DFT results

| Crystal | Space group | Theory | Result |
|---|---|---|---|
| trigonal CoScCl (cobalt scandium chloride) | P3̄m1 | r2SCAN+rVV10 | ΔHf -1.21 eV per atom |
| monoclinic Ca₂ZnSi (calcium zinc silicide) | P2₁/m | r2SCAN | ΔHf -0.46 eV per atom |
| monoclinic SrAuO₂ (strontium gold oxide) | C2/m | r2SCAN | shear elastic modulus 35 GPa; tensile modulus 93 GPa |
| triclinic Cs₂PbO₂ (cesium lead oxide) | P1̄ | DD-r2SCANH with spin-orbit coupling | difference between the lowest direct and fundamental band gaps (E_dir − Eg) in DD-r2SCANH 0.00 eV |